r²SCAN with HSE06's shift run on glassy SiAlBPOx (Si:Al:B:P = 35:31:20:14) (remark: a learned potential made the glass) finished: theoretical Tauc-plot optical bandgap = 7.20 eV, refractive index at 633 nm = 1.508
r²SCAN with HSE06's shift run on glassy TaLaOx (Ta:La = 73:27) (remark: a learned potential made the glass) finished: theoretical Tauc-plot optical bandgap = 4.77 eV, refractive index at 633 nm = 2.039
r²SCAN with HSE06's shift run on glassy TaHfZrTiOx (Ta:Hf:Zr:Ti = 36:22:22:20) (remark: a learned potential made the glass) finished: theoretical Tauc-plot optical bandgap = 4.48 eV, refractive index at 633 nm = 2.165
r²SCAN with HSE06's shift run on glassy Ge–Se (29 at.% Ge and 71 at.% Se) (remark: a learned potential made the glass; this method failed a lab check: Tauc gap, between like materials) finished: theoretical Tauc-plot optical bandgap = 1.69 eV
r²SCAN with HSE06's shift run on glassy HfTiZrYOx (Hf:Ti:Zr:Y = 31:27:27:15) (remark: a learned potential made the glass) finished: theoretical Tauc-plot optical bandgap = 4.34 eV, refractive index at 633 nm = 2.205
r²SCAN with HSE06's shift run on glassy boron yttrium oxide (Y/(B+Y) = 0.39) (remark: a learned potential made the glass) finished: theoretical Tauc-plot optical bandgap = 6.45 eV, refractive index at 633 nm = 1.740
r²SCAN with HSE06's shift run on glassy Zr-Sr-Si-O-N (cation ratio Zr:Sr:Si = 58:34:8, N/(N+O) = 0.12) (remark: a learned potential made the glass) finished: theoretical Tauc-plot optical bandgap = 4.05 eV, refractive index at 633 nm = 2.043
r²SCAN with HSE06's shift run on glassy HfYTaOx (Hf:Y:Ta = 45:31:24) (remark: a learned potential made the glass) finished: theoretical Tauc-plot optical bandgap = 5.02 eV, refractive index at 633 nm = 2.087
r²SCAN with HSE06's shift run on glassy TiNbTaOx (Ti:Nb:Ta = 50:40:10) (remark: a learned potential made the glass) finished: theoretical Tauc-plot optical bandgap = 4.04 eV, refractive index at 633 nm = 2.313
r²SCAN with HSE06's shift run on amorphous Si58Ge28Li14 oxide (remark: a learned potential made the glass) finished: theoretical Tauc-plot optical bandgap = 5.06 eV, refractive index at 633 nm = 1.552
r²SCAN with HSE06's shift run on glassy LaHfAlOx (La:Hf:Al = 46:31:23) (remark: a learned potential made the glass) finished: theoretical Tauc-plot optical bandgap = 5.60 eV, refractive index at 633 nm = 1.981
r²SCAN with HSE06's shift run on glassy HfAlZrOx (Hf:Al:Zr = 61:27:12) (remark: a learned potential made the glass) finished: theoretical Tauc-plot optical bandgap = 5.50 eV, refractive index at 633 nm = 2.025
r²SCAN with HSE06's shift run on glassy Ga–Ge–Te (17 at.% Ga, 15 at.% Ge and 68 at.% Te) (remark: a learned potential made the glass; this method failed a lab check: Tauc gap, between like materials) finished: theoretical Tauc-plot optical bandgap = 0.646 eV
r²SCAN with HSE06's shift run on glassy SiYOx (Si:Y = 63:37) (remark: a learned potential made the glass) finished: theoretical Tauc-plot optical bandgap = 6.46 eV, refractive index at 633 nm = 1.667
r²SCAN with HSE06's shift run on glassy Ge–Sb–Se (13 at.% Ge, 38 at.% Sb and 49 at.% Se) (remark: a learned potential made the glass; this method failed a lab check: Tauc gap, between like materials) finished: theoretical Tauc-plot optical bandgap = 0.875 eV
r²SCAN with HSE06's shift run on amorphous Ta80Bi20 oxide (remark: a learned potential made the glass) finished: theoretical Tauc-plot optical bandgap = 4.27 eV, refractive index at 633 nm = 2.171
r²SCAN with HSE06's shift run on amorphous Al84Hf11Ba5 oxynitride with 13% N (remark: a learned potential made the glass) finished: theoretical Tauc-plot optical bandgap = 5.08 eV, refractive index at 633 nm = 1.799
r²SCAN with HSE06's shift run on glassy SiBNaTiOx (Si:B:Na:Ti = 49:21:15:15) (remark: a learned potential made the glass) finished: theoretical Tauc-plot optical bandgap = 4.69 eV, refractive index at 633 nm = 1.604
r²SCAN with HSE06's shift run on amorphous Si61Al15Zr13B11 oxynitride with 45% N (remark: a learned potential made the glass) finished: theoretical Tauc-plot optical bandgap = 3.79 eV, refractive index at 633 nm = 1.880
r²SCAN with HSE06's shift run on glassy Ge–Te–Se (34 at.% Ge, 37 at.% Te and 29 at.% Se) (remark: a learned potential made the glass; this method failed a lab check: Tauc gap, between like materials) finished: theoretical Tauc-plot optical bandgap = 0.684 eV
r²SCAN with HSE06's shift run on glassy AlHfTiOx (Al:Hf:Ti = 61:33:6) (remark: a learned potential made the glass) finished: theoretical Tauc-plot optical bandgap = 4.23 eV, refractive index at 633 nm = 1.883
r²SCAN with HSE06's shift run on amorphous Ta40Al31Hf29 oxide (remark: a learned potential made the glass) finished: theoretical Tauc-plot optical bandgap = 4.85 eV, refractive index at 633 nm = 2.004
r²SCAN with HSE06's shift run on glassy AlSiCaOx (Al:Si:Ca = 53:35:12) (remark: a learned potential made the glass) finished: theoretical Tauc-plot optical bandgap = 6.25 eV, refractive index at 633 nm = 1.600
r²SCAN with HSE06's shift run on glassy HfAlLuLaOx (Hf:Al:Lu:La = 41:23:21:15) (remark: a learned potential made the glass) finished: theoretical Tauc-plot optical bandgap = 5.51 eV, refractive index at 633 nm = 1.971
r²SCAN with HSE06's shift run on glassy HfLaSrOx (Hf:La:Sr = 56:24:20) (remark: a learned potential made the glass) finished: theoretical Tauc-plot optical bandgap = 5.38 eV, refractive index at 633 nm = 1.993
r²SCAN with HSE06's shift run on glassy TaHfZrOx (Ta:Hf:Zr = 46:36:18) (remark: a learned potential made the glass) finished: theoretical Tauc-plot optical bandgap = 4.72 eV, refractive index at 633 nm = 2.148
r²SCAN with HSE06's shift run on glassy SiLiOx (Si:Li = 83:17) (remark: a learned potential made the glass) finished: theoretical Tauc-plot optical bandgap = 7.18 eV, refractive index at 633 nm = 1.494
r²SCAN with HSE06's shift run on glassy AlHfTiOx (Al:Hf:Ti = 66:21:13) (remark: a learned potential made the glass) finished: theoretical Tauc-plot optical bandgap = 4.58 eV, refractive index at 633 nm = 1.887
r²SCAN with HSE06's shift run on glassy PbHfLaWOx (Pb:Hf:La:W = 50:26:14:10) (remark: a learned potential made the glass) finished: theoretical Tauc-plot optical bandgap = 3.09 eV, refractive index at 633 nm = 2.247
r²SCAN with HSE06's shift run on glassy LaTiHfOx (La:Ti:Hf = 38:33:29) (remark: a learned potential made the glass) finished: theoretical Tauc-plot optical bandgap = 4.53 eV, refractive index at 633 nm = 2.129
r²SCAN with HSE06's shift run on glassy ZrNbOx (Zr:Nb = 78:22) (remark: a learned potential made the glass) finished: theoretical Tauc-plot optical bandgap = 4.51 eV, refractive index at 633 nm = 2.204
r²SCAN with HSE06's shift run on amorphous Si71Zn29 oxide (remark: a learned potential made the glass) finished: theoretical Tauc-plot optical bandgap = 4.76 eV, refractive index at 633 nm = 1.547